Ru transport along the Σ9 (221) symmetric [1-10]-tilt grain boundary in face-centered cubic Rh by r2SCAN (remark: this method missed its lab check) => Em of the substitutional Ru–Rh vacancy pair along [1-10] 1.01 eV, Em of the substitutional Ru–Rh vacancy pair along [11-4] 1.01 eV, energy barrier for Ru interstitial or interstitialcy migration along [1-10] 1.01 eV, energy barrier for Ru interstitial or interstitialcy migration along [11-4] 1.35 eV